PdGeS (Pca21, no. 29), +0.75% biaxial strain in the (010) plane / optPBE-vdW / total energy per atom referenced to zero strain 1.277 meV atom⁻¹ / average in-plane stress (tensile positive) 1.618 GPa
CuGaSi2O6 (R3, no. 146), -2% biaxial strain in the (0001) plane / BLYP / total energy per atom referenced to zero strain 10.50 meV atom⁻¹ / average in-plane stress (tensile positive) -8.911 GPa
Y3Sc3RhPbSi (P-6, no. 174), -3.6% biaxial strain in the (0001) plane / PET-MAD-S 1.6 (machine-learned potential) / total energy per atom referenced to zero strain 19.33 meV atom⁻¹ / average in-plane stress (tensile positive) -3.718 GPa
Y6C2N (C2/m), -1.5% biaxial strain in the (010) plane / SevenNet-l3i5 (machine-learned potential) / total energy per atom referenced to zero strain 4.482 meV atom⁻¹ / average in-plane stress (tensile positive) -2.160 GPa
Y2MnZrS6 (R3, no. 146), +1.6% biaxial strain in the (10-10) plane / PET-OMat-S (machine-learned potential) / total energy per atom referenced to zero strain 3.017 meV atom⁻¹ / average in-plane stress (tensile positive) 1.325 GPa
Mn4Ni5 (I4/mmm), +3% biaxial strain in the (001) plane / MEAM (force field) (remark: not the ground state) / total energy per atom referenced to zero strain 11.13 meV atom⁻¹ / average in-plane stress (tensile positive) 4.931 GPa
Ge3Si6C (R3m), +2% biaxial strain in the (0001) plane / PET-OMAD-S (machine-learned potential) / total energy per atom referenced to zero strain 8.167 meV atom⁻¹ / average in-plane stress (tensile positive) 3.446 GPa
Pd4AuCuSn4 (Pm, no. 6), +3.6% uniaxial strain along [010] / DFT-PBEsol (remark: doubtful) / total energy per atom referenced to zero strain 7.134 meV atom⁻¹
ordered Ag2Sn0.5Si0.5STe2 (Cm, no. 8), +2.4% uniaxial strain along [010] / SevenNet-l3i5 (machine-learned potential) (remark: doubtful: it relaxed to a cell whose proportions differ from the given one's by over 8%) / total energy per atom referenced to zero strain 0.902 meV atom⁻¹ / uniaxial stress (tension positive) 0.427 GPa
A15 Ta3Sn, +2% biaxial strain in the (110) plane / CHGNet 0.3.0 (machine-learned potential) / total energy per atom referenced to zero strain 6.947 meV atom⁻¹ / average in-plane stress (tensile positive) 3.077 GPa
PtZn2Ge (P63/mmc, no. 194), -1.5% biaxial strain in the (0001) plane / PET-OMat-S (machine-learned potential) / total energy per atom referenced to zero strain 6.225 meV atom⁻¹ / average in-plane stress (tensile positive) -4.193 GPa
ramsdellite-type titania, -1.2% uniaxial strain along [001] / r2SCAN+D3(BJ) / total energy per atom referenced to zero strain 0.434 meV atom⁻¹ / uniaxial stress (tension positive) -1.022 GPa
niobium arsenide (I41md, no. 109), +2.25% shear strain between [001] and [110] / r2SCAN-L / total energy per atom referenced to zero strain 2.150 meV atom⁻¹ / shear component of the stress tensor 1.725 GPa
Mg2SnO4 (C2/m), +0.75% uniaxial strain along [100] / rigid-ion Morse (force field) / total energy per atom referenced to zero strain 0.304 meV atom⁻¹ / uniaxial stress (tension positive) 1.117 GPa
Sn5Ge10Pb (P3m1), +2% biaxial strain in the (0001) plane / DFT-PBEsol (remark: doubtful) / total energy per atom referenced to zero strain 7.364 meV atom⁻¹
Hf3NbO8 (P-4m2, no. 115), -2.25% biaxial strain in the (001) plane, other dimensions held / rev-vdW-DF2 / total energy per atom referenced to zero strain 22.17 meV atom⁻¹ / average in-plane stress (tensile positive) -15.35 GPa
ordered BaSn0.25Ge0.75O3 (P1, no. 1), -2% biaxial strain in the (001) plane / hybrid DFT (HSE06) (remark: doubtful: two programs disagree under PBEsol) / total energy per atom referenced to zero strain 5.184 meV atom⁻¹
TiPt2S5Se (Cm, no. 8), +1.5% uniaxial strain along [100], other dimensions held / rev-vdW-DF2 / total energy per atom referenced to zero strain 0.421 meV atom⁻¹ / uniaxial stress (tension positive) 0.635 GPa
ZrO2 (Pca21), +1.5% biaxial strain in the (010) plane / PET-MAD-S 1.6 (machine-learned potential) / total energy per atom referenced to zero strain 5.529 meV atom⁻¹ / average in-plane stress (tensile positive) 4.980 GPa
In5P2Bi2Sb (C2, no. 5), +1.5% biaxial strain in the (001) plane / DFT (r2SCAN) / total energy per atom referenced to zero strain 3.233 meV atom⁻¹ / average in-plane stress (tensile positive) 1.086 GPa
Pb5MgSe3Te3 (P3m1), -3% biaxial strain in the (11-20) plane / GFN1-xTB (tight binding) / total energy per atom referenced to zero strain 17.90 meV atom⁻¹ / average in-plane stress (tensile positive) -3.727 GPa
BaSrPbF6 (Imm2, no. 44), +1% uniaxial strain along [100] / DFT (r2SCAN) / total energy per atom referenced to zero strain 0.274 meV atom⁻¹ / uniaxial stress (tension positive) 0.731 GPa
Cd4SeTeS2 (Amm2), -1.6% biaxial strain in the (100) plane / DFT (r2SCAN) / total energy per atom referenced to zero strain 3.947 meV atom⁻¹ / average in-plane stress (tensile positive) -1.247 GPa
ordered HgSe0.8Te0.2 (P3m1, no. 156), -1.5% uniaxial strain along [0001] / DFT (r2SCAN) / total energy per atom referenced to zero strain 1.281 meV atom⁻¹ / uniaxial stress (tension positive) -0.865 GPa
Ca2H3Br (P-3m1), +0.8% uniaxial strain along [0001] / PET-OMat-S (machine-learned potential) / total energy per atom referenced to zero strain 0.246 meV atom⁻¹ / uniaxial stress (tension positive) 0.680 GPa
silicon dioxide (I41/amd, no. 141), +1% uniaxial strain along [100], other dimensions held / DFT (r2SCAN) / total energy per atom referenced to zero strain 0.996 meV atom⁻¹ / uniaxial stress (tension positive) 1.600 GPa
W2MoGe2Si4 (Fmm2), +1.5% shear strain between [001] and [100] / PET-OMat-S (machine-learned potential) / total energy per atom referenced to zero strain 1.014 meV atom⁻¹ / shear component of the stress tensor 1.520 GPa
CaLa2Ag6 (P6/mmm, no. 191), -0.8% uniaxial strain along [11-20] / PET-OMat-S (machine-learned potential) / total energy per atom referenced to zero strain 0.244 meV atom⁻¹ / uniaxial stress (tension positive) -0.366 GPa
Ca2Ta2O7 (Fd-3m), +1% uniaxial strain along [110], other dimensions held / PET-OMAD-S (machine-learned potential) / total energy per atom referenced to zero strain 1.112 meV atom⁻¹ / uniaxial stress (tension positive) 2.777 GPa
In3Al2Sb2As3 (Imm2), +1% biaxial strain in the (010) plane / N12 / total energy per atom referenced to zero strain 1.827 meV atom⁻¹ / average in-plane stress (tensile positive) 1.073 GPa
Rb2GeClBr5 (I4mm, no. 107), +1.6% biaxial strain in the (001) plane / DFT-PBEsol / total energy per atom referenced to zero strain 0.778 meV atom⁻¹ / average in-plane stress (tensile positive) 0.263 GPa
MgPbSSe (P-6m2, no. 187), +0.8% biaxial strain in the (0001) plane / SCAN / total energy per atom referenced to zero strain 1.030 meV atom⁻¹ / average in-plane stress (tensile positive) 0.908 GPa